Simulation summary

hydroxylated w-ZnO(0001) with a bridging OH coverage of 5.6 nm⁻², Zn atom (bonded to 2 C, and to O and 2 Zn of the surface) of intact adsorbed ZnEt2, coverage 0.92 × 10¹⁴ cm⁻²; r2SCAN ΔSCF on r2SCAN+rVV10 geometries (remark: not checked against measurements; the slab has an unscreened polarization field; at best metastable, as a reacted form is lower; a bond of the surface opens); ΔEB(Zn 2p3/2) relative to Zn bonded to 2 C in gas-phase DEZ -3.23 eV; initial-state part of the Zn 2p3/2 shift (relative to Zn bonded to 2 C in gaseous ZnEt2) -1.71 eV; final-state (screening) part of the Zn 2p3/2 shift (relative to Zn bonded to 2 C in gaseous ZnEt2) -1.52 eV